| formula | case | functional | remark | result |
|---|---|---|---|---|
| bare ruthenium(0001) | reaction Ru(acac)2(CO)2 → Ru(acac)2(CO)* + CO* (Ru(acac)2(CO)2 = bis(acetylacetonato)dicarbonylruthenium) at a full inhibitor layer of butanethiol (bound by BuSH → C4H9S* + ½ H2; 5.7 per nm²), 1.57 nm² surface unit cell, gas-phase pressure of 10 Pa | transition-state theory on r²SCAN+rVV10 | not checked against measurements; a surface atom is drawn up, over an unknown barrier; from a constrained structure, not a true saddle; the final products' energy is unknown; with estimated vibrations | lg(r_net / s⁻¹) per site, competing pathways excluded, T = 150 °C -64.0; lg(r_net / s⁻¹) per site, competing pathways excluded, T = 250 °C -52.5; lg(r_net / s⁻¹) per site, competing pathways excluded, T = 350 °C -44.6 |
| (-111) facet of monoclinic HfO2 bearing 2.3 terminal and 6.9 bridging chlorine atoms per square nanometer | reaction Cl* + Hf(OtBu)4 → OtBu* + HfCl(OtBu)3 (Hf(OtBu)4 = tetrakis(tert-butoxo)hafnium), 1.31 nm² surface unit cell, gas-phase pressure of 10 Pa | transition-state theory on ωB97M-V//r²SCAN+rVV10 | r2SCAN+rVV10 missed its lab check on sticking probabilities; a higher saddle may lie on the way; crowded by its periodic images; includes the strain of a crowded layer | lg(r_net / s⁻¹) per site, competing pathways excluded, T = 150 °C -20.6; lg(r_net / s⁻¹) per site, competing pathways excluded, T = 250 °C -17.9; lg(r_net / s⁻¹) per site, competing pathways excluded, T = 350 °C -16.1; lg(r_net / s⁻¹) per site, competing pathways excluded, T = 450 °C -14.8 |
| bare copper(111) | reaction SiH3(NSi2H6) → SiH2(NSi2H6)* + H* at a full inhibitor layer of aniline (bound by aniline → C6H6N* + ½ H2; 5.4 per nm²), less one molecule per cell,, 1.48 nm² surface unit cell, gas-phase pressure of 10 Pa | transition-state theory on r²SCAN+rVV10 | not checked against measurements; an unconfirmed saddle; assumes that the H is carried off; the top may be a constrained point on the way into the layer; with estimated vibrations | lg(r_net / s⁻¹) per site, competing pathways excluded, T = 150 °C -0.3; lg(r_net / s⁻¹) per site, competing pathways excluded, T = 250 °C -0.7; lg(r_net / s⁻¹) per site, competing pathways excluded, T = 350 °C -0.9 |
| bare TiN(100) surface | reaction [C11H19O2]* + Ru(tmm)(CO)3 → [C11H19O2]Ru(tmm)(CO)2* + CO (Ru(tmm)(CO)3 = tricarbonyl(trimethylenemethane)ruthenium) at a full inhibitor layer of 2,2,6,6-tetramethyl-3,5-heptanedione (enol) (bound by Hthd → C11H19O2* + ½ H2; 1.7 per nm²), 1.78 nm² surface unit cell, gas-phase pressure of 10 Pa | transition-state theory on optB88-vdW//r²SCAN+rVV10 | not checked against measurements; from a constrained structure, not a true saddle; the final products' energy is unknown; with estimated vibrations | lg(r_net / s⁻¹) per site, competing pathways excluded, T = 150 °C -48.6; lg(r_net / s⁻¹) per site, competing pathways excluded, T = 250 °C -39.8; lg(r_net / s⁻¹) per site, competing pathways excluded, T = 350 °C -33.7 |
| amorphous SiO2 with 4.1 OH per nm² | reaction O-H* + AlH3(NMe3) → O-AlH2(NMe3)* + H2 (AlH3(NMe3) = trihydrido(trimethylamine)aluminium) at a full inhibitor layer of (dimethylamino)trimethylsilane (bound by SiMe3(NMe2) + H* → SiC3H9* + C2H7N; 2.8 per nm²), less one molecule per cell,, 1.45 nm² cell, gas at 10 Pa | transition-state theory on rev-vdW-DF2//r²SCAN+rVV10 | not checked against measurements; one patch of a glass that a learned potential made; the slab has a lower form; with estimated vibrations | lg(r_net / s⁻¹) per site, competing pathways excluded, T = 150 °C -4.2; lg(r_net / s⁻¹) per site, competing pathways excluded, T = 250 °C -3.6; lg(r_net / s⁻¹) per site, competing pathways excluded, T = 350 °C -3.1 |
| bare tungsten(110) | reaction Mo(cht)(CO)3 → Mo(cht)(CO)2* + CO* (Mo(cht)(CO)3 = tricarbonyl(cycloheptatriene)molybdenum) at a full inhibitor layer of pyridine (bound by pyridine → C5H4N* + ½ H2; 4.7 per nm²), 1.48 nm² surface unit cell, gas-phase pressure of 10 Pa | transition-state theory on optB88-vdW//r²SCAN+rVV10 | not checked against measurements; a higher saddle may lie on the way; the inhibitors move aside, over an unknown barrier; with estimated vibrations | lg(r_net / s⁻¹) per site, competing pathways excluded, T = 150 °C -31.8; lg(r_net / s⁻¹) per site, competing pathways excluded, T = 250 °C -26.5; lg(r_net / s⁻¹) per site, competing pathways excluded, T = 350 °C -23.0 |
| amorphous Si3N4 with surface densities of 4.3 NH2 and 4.3 NH per nm² | reaction N-H* + HfCl4 → N-HfCl3* + HCl at a full inhibitor layer of octylphosphonic acid (bound by OctPO3H2 + NH2* → PC8H18O3* + NH3; 4.3 per nm²), less one molecule per cell,, 1.16 nm² surface unit cell, gas-phase pressure of 10 Pa | transition-state theory on ωB97M-V//r²SCAN+rVV10 | not checked against measurements; its edge-sharing tetrahedra may be unusually reactive; one patch of a glass that a learned potential made; the reference layer relaxed to a lower form; the slab has a lower form; with estimated vibrations | lg(r_net / s⁻¹) per site, competing pathways excluded, T = 150 °C -12.1; lg(r_net / s⁻¹) per site, competing pathways excluded, T = 250 °C -10.1; lg(r_net / s⁻¹) per site, competing pathways excluded, T = 350 °C -8.8 |
| a-Al2O3 (7.2 OH/nm²) | reaction O-[C5H10F3Si]* + MoO2Cl2 → O-MoO2Cl* + [C5H10F3Si]Cl at a full inhibitor layer of (dimethylamino)dimethyl(3,3,3-trifluoropropyl)silane (bound by SiMe2(C2H4CF3)(NMe2) + H* → SiC5H10F3* + C2H7N; 1.8 per nm²), less one molecule per cell,, 1.11 nm² surface unit cell, gas-phase pressure of 10 Pa | transition-state theory on optB88-vdW//r²SCAN+rVV10 | not checked against measurements; one patch of a glass that a learned potential made; the slab has a lower form; with estimated vibrations | lg(r_net / s⁻¹) per site, competing pathways excluded, T = 250 °C -2.9; lg(r_net / s⁻¹) per site, competing pathways excluded, T = 400 °C -1.5; lg(r_net / s⁻¹) per site, competing pathways excluded, T = 550 °C -1.3 |
| bare cobalt(0001) | reaction CoCp(CO)2 → Co(C5H5)(CO)* + CO* (CoCp(CO)2 = dicarbonyl(cyclopentadienyl)cobalt) at a full inhibitor layer of (dimethylamino)trimethylsilane (bound by SiMe3(NMe2) → SiC5H14N* + ½ H2; 2.0 per nm²), 1.47 nm² surface unit cell, gas-phase pressure of 10 Pa | transition-state theory on r²SCAN+rVV10 | not checked against measurements; from a constrained structure, not a true saddle; the product can fall back, so it assumes a further step that takes 1 s; with estimated vibrations | lg(r_net / s⁻¹) per site, competing pathways excluded, T = 150 °C 2.4; lg(r_net / s⁻¹) per site, competing pathways excluded, T = 250 °C 2.0; lg(r_net / s⁻¹) per site, competing pathways excluded, T = 350 °C 1.4 |